* triclinic Ge3PO4F3 [P1]: HSE06 hybrid DFT ΔE_f -1.94 eV per atom
* tetragonal PtNb2 [I4/mcm]: MS1 (remark: doubtful: it includes the strain energy of another functional's geometry) ΔE_f -0.51 eV per atom
* monoclinic AlGaSe3 [Cc]: r2SCAN meta-GGA ΔE_f -0.85 eV per atom
* RbLiCuAs [P21/m]: HSE06 hybrid DFT ΔE_f -0.50 eV per atom
* orthorhombic Pt8W3Mo [Immm]: PET-OMat-S (machine-learned potential) ΔE_f -0.17 eV per atom
* monoclinic LaHO2 [P21/m]: r2SCAN meta-GGA ΔE_f -2.83 eV per atom
* ScZr4In5 [P4/mmm]: r²SCAN+D3(BJ) ΔE_f -0.49 eV per atom
* orthorhombic Ru2NiCuLa2Ge4 [C222]: r2SCAN meta-GGA ΔE_f -0.61 eV per atom
* monoclinic Zn2Be2TeS3 [Cm]: PET-MAD-S 1.6 (machine-learned potential) ΔE_f -0.93 eV per atom
* Zr3VS8 [R-3m]: r²SCAN+rVV10 ΔE_f -1.62 eV per atom
* rhombohedral CdAt2 [R-3m]: LAK (remark: doubtful: it includes the strain energy of another functional's geometry) ΔE_f -0.83 eV per atom
* LaRhIn [P-62m]: HSE06 hybrid DFT (remark: doubtful: it includes the strain energy of another functional's geometry) ΔE_f -0.88 eV per atom
* InGa4P5 [R3m]: r2SCAN meta-GGA (remark: doubtful: it includes the strain energy of another functional's geometry) ΔE_f -0.46 eV per atom
* orthorhombic Sr2Li4AsPH2 [Amm2]: DFT (PBEsol) ΔE_f -0.78 eV per atom
* tetragonal VZrSb [I4/mmm]: PET-OMAD-S (machine-learned potential) ΔE_f -0.49 eV per atom
* monoclinic InAlZn2N2O2 [Pc]: DFT (PBEsol) ΔE_f -1.12 eV per atom